Calculated properties

With MACE-MPA-0 (machine-learned potential), we obtain for ZnCdSn2Sb4 (space group I-4) a transverse speed of sound in a polycrystal of 1.535 km/s and an elastic Debye temperature of 158.7 K.
With PBEsol, we obtain for BeZn3Te2S2 (space group Cmm2) a transverse speed of sound in a polycrystal of 2.537 km/s and an elastic Debye temperature of 301.0 K.
Calculations on Hf₄Ag₃PdCu₄ (space group I4mm, #107) with MACE-MPA-0 (machine-learned potential) yield a transverse speed of sound in a polycrystal of 1.926 km/s and an elastic Debye temperature of 251.7 K.
With PBEsol, we obtain for CsRbSr₂Sb₂ (space group P4mm, #99) a transverse speed of sound in a polycrystal of 1.334 km/s and an elastic Debye temperature of 124.7 K.
With PET-OMat-S (machine-learned potential), we obtain for AgCdGaTe₂Se (space group Cc, #9) a transverse speed of sound in a polycrystal of 1.633 km/s and an elastic Debye temperature of 173.3 K.
Calculations on AgAuCu₂In₈ (space group I4/mmm, #139) with SevenNet-l3i5 (machine-learned potential) yield a transverse speed of sound in a polycrystal of 1.166 km/s and an elastic Debye temperature of 137.0 K.
With MACE-MPA-0 (machine-learned potential), we obtain for In4TiVF2Cl8 (space group I4/mmm) a transverse speed of sound in a polycrystal of 1.667 km/s and an elastic Debye temperature of 182.5 K.
Calculations on Ti4VFe5 (space group P4/mmm) with PBEsol yield a transverse speed of sound in a polycrystal of 3.623 km/s and an elastic Debye temperature of 524.2 K.
Calculations on CdHg4Se3S2 (space group P1) with Stillinger-Weber (force field) yield a transverse speed of sound in a polycrystal of 1.754 km/s and an elastic Debye temperature of 195.5 K.
Calculations on Ta₃NbRu₂ (space group Amm2, #38) with PBEsol yield a transverse speed of sound in a polycrystal of 2.220 km/s and an elastic Debye temperature of 294.4 K.
Calculations on Mg6SiCTe2 (space group Fm-3m) with PBEsol yield a transverse speed of sound in a polycrystal of 3.121 km/s and an elastic Debye temperature of 374.1 K.
With PET-MAD-S 1.6 (machine-learned potential), we obtain for Y8TeSeS6 (space group Immm) a transverse speed of sound in a polycrystal of 2.837 km/s and an elastic Debye temperature of 333.6 K.
With PET-OMAD-S+D3(BJ) (machine-learned potential), we obtain for Rh₈AlGa₇ (space group R3, #146) a transverse speed of sound in a polycrystal of 2.504 km/s and an elastic Debye temperature of 353.6 K.
Calculations on Y₄Ga₃Au (space group Cm, #8) with r2SCAN yield a transverse speed of sound in a polycrystal of 2.363 km/s and an elastic Debye temperature of 272.1 K.
Calculations on Ba₆SbAsCl₂Br₄ (space group I4/mmm, #139) with PET-MAD-S 1.6 (machine-learned potential) yield a transverse speed of sound in a polycrystal of 1.905 km/s and an elastic Debye temperature of 181.5 K.
Calculations on Hf₅Ti₃Ru₂ (space group P1, #1) with PET-MAD-S 1.6 (machine-learned potential) yield a transverse speed of sound in a polycrystal of 2.276 km/s and an elastic Debye temperature of 285.5 K.